First-principles data

AlEt3 adsorbed on bare wurtzite ZnO(10-10), coverage 0.75 per nm², intact by rev-vdW-DF2//r2SCAN+rVV10 (remark: not checked against measurements; counts from the monomer, though the vapour can be largely dimers) → adsorbate binding energy E_b (more negative = stronger binding) -2.46 eV
Ti(CH3)Cl3* on Al-terminated Al3Ti(110) precovered by CH3* at 7.1 nm⁻², 1.4 nm² cell by rev-vdW-DF2 (remark: this method missed its lab check on clean surfaces; an adsorbed state may be short-lived; the layer has a lower arrangement that the search missed; the search may have missed a lower arrangement of the layer; the layer is metastable) → adsorption energy ΔE_ads (exothermic negative) -0.36 eV
Mo(C6H6)2 adsorbed on Si(100)-(2×1) with one OH and one H per dimer, all OH on the same side of the row, coverage 0.85 per nm², intact by rev-vdW-DF2//r2SCAN+rVV10 (remark: not checked against measurements; the surface is metastable, as it has a lower form) → adsorbate binding energy E_b (more negative = stronger binding) -0.80 eV
WCl5 on a Si0.5Ge0.5(100) slab with Si-bound OH and Ge-bound H on each dimer, on alternating sides of the row, coverage 0.82 per nm², intact by HSE06-D3//r2SCAN+rVV10 (remark: not checked against measurements; the gap nearly closes, so it's sensitive to the cell and method; one random arrangement of the alloy) → adsorbate binding energy E_b (more negative = stronger binding) -1.51 eV
AlI3 adsorbed on Al/Rh-terminated RhAl(110) precovered with 15.8 Al per nm², 1.01 nm² cell by rev-vdW-DF2 (remark: this method missed its lab check on clean surfaces; the surface itself rearranges) → adsorption energy ΔE_ads (exothermic negative) -2.42 eV
SiH3N(CH3)2 adsorbed on Si-terminated NbSi2(10-12) precovered with 16.3 F per nm², 1.53 nm² cell by r2SCAN+rVV10//rev-vdW-DF2 (remark: the same calculation in rev-vdW-DF2 missed its lab check on clean surfaces; the surface itself rearranges; it may split as it lands; the layer has a lower arrangement that the search missed; may include a further rebuilding of the surface) → adsorption energy ΔE_ads (exothermic negative) -0.52 eV
SiF4/IrSi(011) (b < a < c setting, Si-terminated) with 15.3 Si/nm² preadsorbed, 1.57 nm² cell by optB88-vdW//rev-vdW-DF2 (remark: the same calculation in rev-vdW-DF2 missed its lab check on clean surfaces; the layer is metastable) → adsorption energy ΔE_ads (exothermic negative) -0.34 eV, weakening of adsorption relative to the clean surface (positive if weaker) -0.02 eV
Si2H6 adsorbed on the Si-terminated NiSi2(111) surface pre-covered by 9.5 Cl nm⁻², 1.15 nm² cell by rev-vdW-DF2 (remark: this method missed its lab check on clean surfaces; the surface itself rearranges) → adsorption energy ΔE_ads (exothermic negative) -0.27 eV, weakening of adsorption relative to the clean surface (positive if weaker) 0.09 eV
adsorbed MoBr4 on Mo(110) with preadsorbed CH3 at 7.1 per nm², 1.12 nm² cell by rev-vdW-DF2 (remark: this method missed its lab check on clean surfaces) → adsorption energy ΔE_ads (exothermic negative) -1.65 eV
Si2Cl6 on Co/Si-terminated CoSi(100) with 2.6 preadsorbed CH2CHCH2 per nm², 1.17 nm² cell by optB88-vdW//rev-vdW-DF2 (remark: the same calculation in rev-vdW-DF2 missed its lab check on clean surfaces; it may split as it lands) → adsorption energy ΔE_ads (exothermic negative) -1.62 eV
H2O(ads) on Si-terminated t-WSi2(112) (O precoverage = 14.5 nm⁻²), 1.24 nm² cell by optB88-vdW//rev-vdW-DF2 (remark: the same calculation in rev-vdW-DF2 missed its lab check on clean surfaces; the surface itself rearranges; the layer rearranges into a higher form than its reference, and a lower one may exist; the layer has a lower arrangement that the search missed; may include a further rebuilding of the surface) → adsorption energy ΔE_ads (exothermic negative) -1.30 eV, weakening of adsorption relative to the clean surface (positive if weaker) -0.88 eV
adsorbate cyclo[CH2CH2CH2CH2CH2] on a RuAl(110) slab with Al and Ru both in the terminating layer by rev-vdW-DF2 (remark: this method missed its lab check) → adsorption energy ΔE_ads (exothermic negative) -0.73 eV, formation energy with CH4(g) and H2(g) as reference states 2.73 eV
acetylacetone (enol) adsorbed on α-cristobalite SiO2(101) with 4.9 Si-H per nm², coverage 0.61 per nm², intact by r2SCAN+rVV10 (remark: not checked against measurements; at best metastable, as a reacted form is lower in r2SCAN+rVV10) → adsorbate binding energy E_b (more negative = stronger binding) -0.43 eV
CF4 on anatase TiO2(101) after fluorination to 5.2 terminal and 5.2 bridging F per nm², coverage 0.86 per nm², intact by HSE06-D3//r2SCAN+rVV10 (remark: not checked against measurements) → adsorbate binding energy E_b (more negative = stronger binding) -0.17 eV
CH3CHCHC(CH3)O on the θ-CuAl2(101) surface terminated by Al and Cu by optB88-vdW//rev-vdW-DF2 (remark: the same calculation in rev-vdW-DF2 missed its lab check) → adsorption energy ΔE_ads (exothermic negative) -1.84 eV, reaction energy to form it from the gases CH4, H2O and H2 3.47 eV
acetic acid adsorbed on bare Ge(111), with adatoms and rest atoms (2×2), coverage 0.60 per nm², intact by rev-vdW-DF2//r2SCAN+rVV10 (remark: the same calculation in r2SCAN+rVV10 missed its lab check; at best metastable, as a reacted form is lower in r2SCAN+rVV10) → adsorbate binding energy E_b (more negative = stronger binding) -0.40 eV
InCl3 on clean monoclinic ZrO2(-111), coverage 0.75 per nm², intact by HSE06-D3//r2SCAN+rVV10 (remark: not checked against measurements; counts from the monomer, though the vapour can be largely dimers) → adsorbate binding energy E_b (more negative = stronger binding) -3.12 eV
aniline adsorbed on hydroxylated MgO(111), with 13.1 bridging OH per nm², coverage 1.09 per nm², intact by r2SCAN+rVV10 (remark: not checked against measurements) → adsorbate binding energy E_b (more negative = stronger binding) -0.61 eV
adsorbed CH3OH on Rh(111) with preadsorbed PF3 at 3.0 per nm², 1.01 nm² cell by optB88-vdW//rev-vdW-DF2 (remark: the same calculation in rev-vdW-DF2 missed its lab check on clean surfaces) → adsorption energy ΔE_ads (exothermic negative) -0.86 eV, weakening of adsorption relative to the clean surface (positive if weaker) -0.16 eV
adsorbed O3 on Ru(10-15) with preadsorbed C2H5 at 5.9 per nm², 1.35 nm² cell by rev-vdW-DF2 (remark: this method missed its lab check on clean surfaces; includes a transfer of charge that depends on the cell, and is probably overstated; an adsorbed state may be short-lived; only a state on top of the layer, and a chemisorbed one may have been missed; it may split as it lands; the layer has a lower arrangement that the search missed; the search may have missed a lower arrangement of the layer) → adsorption energy ΔE_ads (exothermic negative) -0.85 eV
MoCl4 adsorbed on Mo/Si-terminated tetragonal MoSi2(110) by optB88-vdW//rev-vdW-DF2 (remark: the same calculation in rev-vdW-DF2 missed its lab check) → adsorption energy ΔE_ads (exothermic negative) -4.99 eV, E_form (ref. Mo(s), HCl(g), H2(g)) -5.79 eV
SiH3CH3 adsorbed on Ni/Si-terminated NiSi(111) precovered with 5.2 CH3 per nm², 1.16 nm² cell by RPBE//rev-vdW-DF2 (remark: the same calculation in rev-vdW-DF2 missed its lab check on clean surfaces) → adsorption energy ΔE_ads (exothermic negative) 0.15 eV, weakening of adsorption relative to the clean surface (positive if weaker) 0.00 eV
acetylacetone (enol) adsorbed on bare 4H-SiC(11-20), coverage 0.93 per nm², intact by HSE06-D3//r2SCAN+rVV10 (remark: the same calculation in r2SCAN+rVV10 missed its lab check; at best metastable, as a reacted form is lower in r2SCAN+rVV10) → adsorbate binding energy E_b (more negative = stronger binding) -4.04 eV
BCl3 on clean monoclinic WO3(001), coverage 0.92 per nm², intact by RPBE-D3//r2SCAN+rVV10 (remark: not checked against measurements) → adsorbate binding energy E_b (more negative = stronger binding) -0.40 eV